First-principles data

compound & system & functional & remark & result \\
\hline
B2 adsorbed on the Si-terminated (112) surface of tetragonal MoSi$_2$ & - & optB88-vdW//rev-vdW-DF2 & the same calculation in rev-vdW-DF2 missed its lab check & formation energy (against BH3(g) and H2(g)) -0.91 eV \\
CH$_3$NCH on Co/Si-terminated CoSi$_2$(110) & - & rev-vdW-DF2 & this method missed its lab check & formation energy (against CH4(g), NH3(g) and H2(g)) 1.62 eV \\
EtCp adsorbed on Si-terminated IrSi(011) (axes b < a < c) & - & r2SCAN+rVV10//rev-vdW-DF2 & the same calculation in rev-vdW-DF2 missed its lab check & formation energy (against CH4(g) and H2(g)) 6.42 eV \\
an interstitial O2 molecule in amorphous In-Zn oxide (In:Zn = 2:1) & at a site beside a void where it rests at charge 0 as a triplet O2 molecule, with O bonded to no metal, and O bonded to no metal, Fermi level at the conduction band minimum, against O2 gas & hybrid DFT (HSE06) & a learned potential made the glass; not checked against measurements, and a related check on crystals missed; without dispersion; one site in one model & formation energy (charge 0) 1.57 eV; formation energy (charge -1) 0.76 eV; formation energy (charge -2) 0.57 eV \\
hydrogen adatom on C$_6$H$_6$-precovered molybdenum (110) (1.1 × 10¹⁴ C$_6$H$_6$ per cm²) & in-plane cell area 1.75 nm² & optB88-vdW//rev-vdW-DF2 & the same calculation in rev-vdW-DF2 missed its lab check on clean surfaces & formation energy (against H2(g)) -0.69 eV \\
Cl_i in a-In-Zn-O (In:Zn = 1:2) & at a site where it rests at charge -1 as a chloride ion, with Cl bonded to Zn at 2.25 Å, Zn at 2.53 Å, In at 2.59 Å, Fermi level at the conduction band minimum, against ½Cl2 & DFT (r2SCAN) & a learned potential made the glass; not checked against measurements; one site in one model & formation energy (charge -1) -0.37 eV \\
adsorbed C$_2$H$_5$ on Al-terminated Al$_3$Ti(110) & - & r2SCAN+rVV10//rev-vdW-DF2 & the same calculation in rev-vdW-DF2 missed its lab check & formation energy (against CH4(g) and H2(g)) 1.36 eV \\
CH$_2$C(O)CHC(CH$_2$)O on the (111) surface of rhodium precovered with 6.0 oxygen atoms per nm² & in-plane cell area 1.01 nm² & optB88-vdW//rev-vdW-DF2 & the same calculation in rev-vdW-DF2 missed its lab check on clean surfaces & formation energy (against CH4(g), H2O(g) and H2(g)) 5.22 eV; change in adsorption energy from the clean surface (positive if weaker) 0.83 eV \\